m-HfO2, complex of a Zr atom occupying a Hf lattice site and a Mg atom occupying a Hf lattice site, charge -1, spin 1/2, about C1 symmetry, nucleus: Hf with 7 O at 2.04 to 2.23 Å, 2.23 Å from the atom with the most spin
functional: DFT-HSE06
remark: this charge is never the stable one
net spin on the atom (in its Voronoi cell): -0.011 electrons
net p spin on the atom (in its PAW sphere): -0.001 electrons
net d spin on the atom (in its PAW sphere): -0.011 electrons

Ge-I, complex of a monovacancy and substitutional N, at the measured lattice, charge 0, spin 1/2, about Cs symmetry, nucleus: Ge with 4 Ge at 2.44 to 2.47 Å, 4.17 Å from the atom with the most spin, mean of 2 alike
functional: DD-PBE0 on HSE06 geometries
remark: probably depends on the cell's size; sensitive to the k-mesh
net spin on the atom (in its Voronoi cell): 0.035 electrons